At the PBEsol level, GeSiO4 (space group Cmmm) (+2% biaxial strain in the (001) plane) shows a calculated Eg (direct) of 2.664 eV. At the PBEsol level, ordered Y₃Sc₀.₅Ga₀.₅N₄ (space group C2/m, no. 12) (ε_[010] = +1.5%, uniaxial) shows a calculated Eg (direct) of 0.554 eV.